crystal & symmetry & functional & lowest optical phonon at the zone centre (negative if imaginary) [cm⁻¹] \\
\hline
tetragonal Cu2CdGeTe4 & I-4 & MACE-MPA-0+D3(BJ) (machine-learned potential) & 42.94 \\